At the r2SCAN meta-GGA level, K2SnO3 in Pnma (at 300 K) shows an ω at 50% κ$_{ph}$ accumulation of 67 cm⁻¹ and an ω at 90% κ$_{ph}$ accumulation of 472 cm⁻¹.

At the r2SCAN meta-GGA level, CuO$_4$PtZn in Imma (at T = 300 K) shows an ω at 50% κ$_{ph}$ accumulation of 59 cm⁻¹ and an ω at 90% κ$_{ph}$ accumulation of 137 cm⁻¹.

According to r2SCAN meta-GGA, pyrochlore Cd$_2$O$_7$Sb$_2$ (at T = 300 K) has an ω at 50% κ$_{ph}$ accumulation of 53 cm⁻¹ and an ω at 90% κ$_{ph}$ accumulation of 216 cm⁻¹.

According to r²SCAN+U, BiMnSbO6 in P-31c (at 300 K) has an ω at 50% κ$_{ph}$ accumulation of 65 cm⁻¹ and an ω at 90% κ$_{ph}$ accumulation of 296 cm⁻¹.

At the r²SCAN+rVV10 level, Ga$_4$HgSb$_4$Te in R3m (at T = 300 K) shows an ω at 50% κ$_{ph}$ accumulation of 57 cm⁻¹ and an ω at 90% κ$_{ph}$ accumulation of 86 cm⁻¹.

At the r²SCAN+rVV10 level, ZrW2O8 in C2/m (at 300 K) shows an ω at 50% κ$_{ph}$ accumulation of 46 cm⁻¹ and an ω at 90% κ$_{ph}$ accumulation of 171 cm⁻¹.

At the r2SCAN meta-GGA level, CaO$_6$RuZr in P$\bar{3}$1c (at T = 300 K) shows an ω at 50% κ$_{ph}$ accumulation of 56 cm⁻¹ and an ω at 90% κ$_{ph}$ accumulation of 168 cm⁻¹.

According to r²SCAN+U, CrMn$_2$O$_4$ in C2/c (at T = 300 K) has an ω at 50% κ$_{ph}$ accumulation of 75 cm⁻¹ and an ω at 90% κ$_{ph}$ accumulation of 213 cm⁻¹.

According to r²SCAN+U, CrF$_6$MnNa in P321 (at T = 600 K) has an ω at 50% κ$_{ph}$ accumulation of 45 cm⁻¹ and an ω at 90% κ$_{ph}$ accumulation of 140 cm⁻¹.

At the r2SCAN meta-GGA level, MoAl5 in P6322 (at 600 K) shows an ω at 50% κ$_{ph}$ accumulation of 114 cm⁻¹ and an ω at 90% κ$_{ph}$ accumulation of 289 cm⁻¹.

According to r²SCAN+U, CrVO4-type O$_4$PV in Cmcm (at T = 300 K) has an ω at 50% κ$_{ph}$ accumulation of 108 cm⁻¹ and an ω at 90% κ$_{ph}$ accumulation of 258 cm⁻¹.

At the r²SCAN+U level, InO$_8$P$_2$V in C2/m (at T = 600 K) shows an ω at 50% κ$_{ph}$ accumulation of 75 cm⁻¹ and an ω at 90% κ$_{ph}$ accumulation of 247 cm⁻¹.

At the r2SCAN meta-GGA level, Cu$_2$K$_3$O$_4$ in Cmcm (at T = 600 K) shows an ω at 50% κ$_{ph}$ accumulation of 61 cm⁻¹ and an ω at 90% κ$_{ph}$ accumulation of 376 cm⁻¹.

According to r²SCAN+U, SrMgNi(PO4)2 in P-1 (at 600 K) has an ω at 50% κ$_{ph}$ accumulation of 61 cm⁻¹ and an ω at 90% κ$_{ph}$ accumulation of 201 cm⁻¹.

According to r2SCAN meta-GGA, Al$_4$BaBi$_2$O$_{12}$ in I4/m (at T = 300 K) has an ω at 50% κ$_{ph}$ accumulation of 56 cm⁻¹ and an ω at 90% κ$_{ph}$ accumulation of 171 cm⁻¹.

At the r²SCAN+U level, BiCoO$_6$Se in P$\bar{3}$1c (at T = 600 K) shows an ω at 50% κ$_{ph}$ accumulation of 105 cm⁻¹ and an ω at 90% κ$_{ph}$ accumulation of 369 cm⁻¹.

According to r2SCAN meta-GGA, Rh in Fm$\bar{3}$m (at T = 600 K) has an ω at 50% κ$_{ph}$ accumulation of 142 cm⁻¹ and an ω at 90% κ$_{ph}$ accumulation of 186 cm⁻¹.

According to r²SCAN+U, La2CoPtO6 in P21/c (at 300 K) has an ω at 50% κ$_{ph}$ accumulation of 53 cm⁻¹ and an ω at 90% κ$_{ph}$ accumulation of 150 cm⁻¹.

According to r2SCAN meta-GGA, Mg$_3$MoN$_4$ in C2/m (at T = 600 K) has an ω at 50% κ$_{ph}$ accumulation of 81 cm⁻¹ and an ω at 90% κ$_{ph}$ accumulation of 201 cm⁻¹.

According to r2SCAN meta-GGA, AsRhZr in F$\bar{4}$3m (at T = 300 K) has an ω at 50% κ$_{ph}$ accumulation of 101 cm⁻¹ and an ω at 90% κ$_{ph}$ accumulation of 169 cm⁻¹.

According to r²SCAN+U, CaCrO$_7$P$_2$ in P$\bar{1}$ (at T = 300 K) has an ω at 50% κ$_{ph}$ accumulation of 73 cm⁻¹ and an ω at 90% κ$_{ph}$ accumulation of 252 cm⁻¹.

At the r²SCAN+rVV10 level, AsKZn in P6$_3$/mmc (at T = 600 K) shows an ω at 50% κ$_{ph}$ accumulation of 64 cm⁻¹ and an ω at 90% κ$_{ph}$ accumulation of 146 cm⁻¹.

According to r²SCAN+rVV10, Cl$_6$Eu$_4$O in P6$_3$mc (at T = 300 K) has an ω at 50% κ$_{ph}$ accumulation of 26 cm⁻¹ and an ω at 90% κ$_{ph}$ accumulation of 80 cm⁻¹.

According to r²SCAN+rVV10, Zn2P2S6 in C2/m (at 300 K) has an ω at 50% κ$_{ph}$ accumulation of 36 cm⁻¹ and an ω at 90% κ$_{ph}$ accumulation of 110 cm⁻¹.